DFT results

## low-density a-InGaZnO4 model with ρ = 5.24 g·cm⁻³, Ga atom (neighbours O at 1.88, 1.94, 2.00 and 2.04 Å; H at 1.59 Å; nearest metal Zn at 3.06 Å; 1.59 Å from the defect) at an O vacancy holding one H (charge 0; as H on metal; the missing O was bonded to 2 Ga and 1 Zn; nearest metals Ga at 1.8 Å, Ga at 2.0 Å, Zn at 2.3 Å, In at 3.4 Å and In at 3.9 Å)
HSE06 on r2SCAN geometries results
remark: a learned potential made the glass; it may ionize in a larger cell; this form is never the stable one in HSE06
net s spin on the atom (in its PAW sphere): 0.015 electrons
net p spin on the atom (in its PAW sphere): 0.018 electrons
net d spin on the atom (in its PAW sphere): 0.003 electrons